Simulation summary

When cubic Cr$_3$Ge [No. 223] is calculated with PBEsol, the lattice constant a is 4.529 Å. Experimentally, it has a = 4.61 Å (cubic).

When triclinic Ag$_3$CsF$_6$ [No. 1] is calculated with r²SCAN, the lattice constant a is 6.076 Å, the lattice constant b is 6.092 Å and the lattice constant c is 6.161 Å.